DFT results

Li2OSeZn (space group P4/mmm) by MACE-MPA-0 (machine-learned potential) → ΔEf -1.35 eV/atom